Computed values

1. Au2CuPbSe4 (space group I-42m): DFT (PBEsol) ΔH_f -0.05 eV per atom
2. Ir7Ni (space group Fm-3m): OFR2 (remark: doubtful: it includes the strain energy of another functional's geometry) ΔH_f 0.04 eV per atom
3. LaPt2Sn2 (space group P4/nmm): r2SCAN meta-GGA ΔH_f -0.98 eV per atom
4. Hf5Fe4Ge (space group P4/mmm): HSE06 hybrid DFT (remark: doubtful: it includes the strain energy of another functional's geometry) ΔH_f 0.09 eV per atom
5. LaYNi4Ga2 (space group P-6m2): r2SCAN meta-GGA ΔH_f -0.53 eV per atom
6. CrCuPd6 (space group P4/mmm): MACE-MPA-0 (machine-learned potential) (remark: not the ground state) ΔH_f -0.08 eV per atom
7. VNbMoRu3 (space group P4mm): DFT (PBEsol) ΔH_f -0.11 eV per atom
8. C2H10N2Te5 (space group P21212): r2SCAN+D3(BJ) ΔH_f 0.06 eV per atom
9. CuPtI6 (space group C2/m): r2SCAN+D3(BJ) ΔH_f -0.39 eV per atom
10. NiAg2CuAl4 (space group P3m1): r2SCAN-L ΔH_f -0.15 eV per atom
11. MoSn3Se8 (space group P3m1): HSE06 hybrid DFT (remark: doubtful: it includes the strain energy of another functional's geometry) ΔH_f -0.31 eV per atom
12. CuMoO4 (space group Cmcm): r2SCAN meta-GGA ΔH_f -1.64 eV per atom; vs measured: CuMoO4 (P-1): formation enthalpy -225 kcal/mol (298 K)
13. C10H7Br2NO3S (space group P-1): DFT-LDA (remark: doubtful: it includes the strain energy of another functional's geometry) ΔH_f -0.30 eV per atom
14. LaNiO3 (space group Pm-3m): r2SCAN meta-GGA ΔH_f -2.49 eV per atom
15. InSnS (space group R-3m): r2SCAN+D3(BJ) ΔH_f -0.38 eV per atom
16. HfZrW2Si4 (space group Pmmm): HSE06 hybrid DFT (remark: doubtful: it includes the strain energy of another functional's geometry) ΔH_f -0.11 eV per atom
17. CsTlCd2Sb2 (space group P-3m1): MACE-MPA-0 (machine-learned potential) ΔH_f -0.22 eV per atom
18. BaCaCd2Bi4 (space group Imma): PET-OMAD-S (machine-learned potential) ΔH_f -0.49 eV per atom
19. InSnP (space group I4mm): SCAN+rVV10 ΔH_f 0.21 eV per atom
20. Pb2FeAsO6 (space group Fm-3m): HSE06 hybrid DFT (remark: not the ground state; doubtful: it includes the strain energy of another functional's geometry) ΔH_f -1.27 eV per atom
21. Pd7PbSb2 (space group Fmmm): r2SCAN+SOC (remark: doubtful: it includes the strain energy of another functional's geometry) ΔH_f -0.37 eV per atom
22. Cr3CP (space group Cmcm): MS-PBEl (remark: doubtful: it includes the strain energy of another functional's geometry) ΔH_f -0.09 eV per atom
23. La3Ta2N5O2 (space group I4/mmm): r2SCAN meta-GGA ΔH_f -2.20 eV per atom
24. Na3CrO4 (space group I-42m): LAK (remark: doubtful: it includes the strain energy of another functional's geometry) ΔH_f -2.02 eV per atom